Simulation summary

[ωB97M-V/SMD//B3LYP-D4 with no outer waters] aqueous [CeF2(OH)(H2O)2], distorted trigonal bipyramidal, doublet: smallest Ce–F Wiberg bond index (WBI) = 0.67, max Wiberg BO for Ce–F bonds = 0.69, WBI of the Ce–O(hydroxide) bond = 0.79, minimum cerium–water Wiberg bond index = 0.24, max. WBI(Ce–OH2) = 0.26
[ωB97M-V/SMD//B3LYP-D4 with no outer waters] [CeF3(H2O)5]⁺ in aqueous solution, spin singlet, dodecahedral coordination: smallest Ce–F Wiberg bond index (WBI) = 0.93, max Wiberg BO for Ce–F bonds = 0.94, minimum cerium–water Wiberg bond index = 0.31, max. WBI(Ce–OH2) = 0.33